DFT results

rhombohedral ordered Cd₀.₄Zn₀.₆S₀.₄Se₀.₆ (No. 160), (112̄0) surface, 8.0-Å-thick slab by BEEF-vdW → VBM depth below vacuum 6.07 eV
orthorhombic Cd₃S₂Te (No. 44), (010) surface, 6.4-Å-thick slab by GGA-PBEsol → VBM depth below vacuum 5.17 eV
tetragonal FrLiHgSe₂ (No. 119), (100) surface, 6.6-Å-thick slab by TASK → VBM depth below vacuum 4.41 eV
Y2O2BrI (P4mm), sheet, 2 layers by r2SCAN+D3(BJ)-ATM → VBM depth below vacuum 6.51 eV
orthorhombic ZnAlNO (No. 29), (100) surface, 8.2-Å-thick slab by r2SCAN+D3(BJ)-ATM → VBM depth below vacuum 5.71 eV
orthorhombic ScSeCl (No. 59), two-dimensional crystal, 2L by rVV10 → VBM depth below vacuum 6.15 eV
monoclinic Al₃B₂P₄As (No. 8), (010) surface, 7.1-Å-thick slab by HSE → VBM depth below vacuum 5.87 eV
hexagonal BiTeCl (No. 186), two-dimensional crystal, 3L by rev-vdW-DF2 (remark: doubtful) → VBM depth below vacuum 4.45 eV
orthorhombic ordered In₀.₆Al₀.₄P₀.₂As₀.₈ (No. 44), (100) surface, 8.3-Å-thick slab by HSE → VBM depth below vacuum 5.53 eV
K₂NaNbSe₄, (100)-oriented slab, thickness ≈ 12 Å, indices referred to the ordered cell, Te substituted for the outermost Se by HSE → VBM depth below vacuum 6.09 eV
rhombohedral ordered Mg₀.₂₅Hg₀.₅Zn₀.₂₅Te (No. 160), (112̄0) surface, 9.0-Å-thick slab by GGA-PBEsol → VBM depth below vacuum 5.18 eV
tetragonal ordered Ga₀.₂Al₀.₈P₀.₄As₀.₆ (No. 119), (100) surface, 7.9-Å-thick slab by GAM → VBM depth below vacuum 5.32 eV
trigonal Hf₃S₂SeTe₃ (No. 157), two-dimensional crystal, 1L nanosheet by HSE06+D3(BJ) (remark: doubtful: this k-mesh is coarse for a metal) → VBM depth below vacuum 5.05 eV
CdZn3Se2Te2 (P3m1), (11-20) surface, 4.2 Å film by HSE → VBM depth below vacuum 6.36 eV
tetragonal HfGeO₄ (No. 141), (100) surface, 10.0-Å-thick slab by optB86b-vdW → VBM depth below vacuum 7.41 eV
tetragonal Li₂HOCl (No. 99), two-dimensional crystal, 1L nanosheet by HSE06+D3(BJ) (remark: doubtful) → VBM depth below vacuum 9.60 eV